Computed values

| Formula | Space group | Method | Average volume per atom [Å3/atom] |
|---|---|---|---|
| potassium gold telluride KAuTe2 | P4/mbm | r²SCAN | 34 |
| Ca3CoTc4O12 | Pm | r2SCAN+U | 11 |
| barium indium arsenide BaIn2As2 | R-3m | GGA-PBE | 31 |
| CsFe2F5 | I4/mmm | r2SCAN+U | 19 |